Simulation summary

Calculations on C4H10Cl2FeN2 in C2/c with r2SCAN+rVV10 and HSE06 yield an electronic permittivity of 2.67, an ionic permittivity of 1.38, a refractive index of 1.63, a birefringence of 0.063, a reflectance below the gap of 0.058 and an electronic polarisability of 16.3 Å³ per formula unit.
Calculations on electron carriers in RbSr4(BO3)3 in Ama2 with HSE06 + SOC yield a Seebeck coefficient at 900 K (doping 1e+18 per cm³) of -541 μV/K, a Seebeck coefficient at 900 K (doping 1e+19 per cm³) of -344 μV/K and a Seebeck coefficient at 900 K (doping 1e+20 per cm³) of -162 μV/K.
Calculations on hole-type charge carriers in SrBiO3 in C2/c with HSE06 + SOC yield a Seebeck coefficient at 300 K (doping 1e+18 per cm³) of 675 μV/K, a Seebeck coefficient at 300 K (doping 1e+19 per cm³) of 477 μV/K, a Seebeck coefficient at 300 K (doping 1e+20 per cm³) of 279 μV/K and a Seebeck coefficient at 300 K (doping 1e+21 per cm³) of 84 μV/K.
With DFT (r2SCAN), we obtain for RbCr3S5 in C2/m (T/K = 300) a median free path (heat carriers) of 23 nm, a median speed (heat carriers) of 2.7 km/s and a median lifetime (heat carriers) of 9.0 ps.